Computed values

[PET-MAD-S 1.6 (machine-learned potential)] Ru3Rh2CoAl6 (C2/m), Pt substituting for Ru (site 1 of 2), 1 in 6: substitution energy = -1.0 eV
[r2SCAN] CaZnTeO5 (C2/c, #15), substitutional Ga impurity at the Zn site (Ga_Zn), 1/4 substitution: substitution energy = 0.1 eV
[HSE06] YCuTe2 (P2/m), Sb substituting for Te (next to 2 Cu), 1 in 16: substitution energy = 1.8 eV
[PET-OMat-S (machine-learned potential)] Ca2MnSe3 (Cmcm, #63), substitutional Ga impurity at the Mn site (Ga_Mn), 1/6 substitution: substitution energy = 0.3 eV
[MACE-MPA-0 (machine-learned potential)] TaAlB (C2/c), Ga substituting for B, 1 in 10: substitution energy = 2.3 eV
[HSE06+D3(BJ)] AuSe6Br2 (P-1, #2), substitutional Te impurity at the Br site (Te_Br), 1/6 substitution (remark: doubtful: it includes the strain energy of another functional's geometry): substitution energy = 0.7 eV
[PBEsol] Rh3Co (P6_3/mmc, #194), substitutional Au impurity at the Rh site (Au_Rh), 1/18 substitution (remark: doubtful: two programs disagree under PBEsol): substitution energy = 0.6 eV
[LDA] wolframite-type GaTaO4 (P2/c), Na substituting for Ta, 1 in 8 (remark: doubtful: it includes the strain energy of another functional's geometry): substitution energy = 13.5 eV
[SevenNet-l3i5 (machine-learned potential)] Cd3Hg2STe4 (P1, #1), substitutional In impurity at the Cd site (In_Cd) (next to 4 Te), 1/9 substitution: substitution energy = 0.2 eV
[HSE06] Nb4O5 (P4_2/nmc, #137), substitutional Zr impurity at the Nb site (Zr_Nb), 1/16 substitution (remark: doubtful: it includes the strain energy of another functional's geometry): substitution energy = -1.2 eV
[r2SCAN] BaZrO3 (Imma, #74), substitutional Pb impurity at the Ba site (Pb_Ba), 1/8 substitution (remark: doubtful: it includes the strain energy of another functional's geometry): substitution energy = 4.6 eV
[r2SCAN] CaMg3 (P6_3/mmc, #194), substitutional Hf impurity at the Ca site (Hf_Ca), 1/12 substitution: substitution energy = 1.1 eV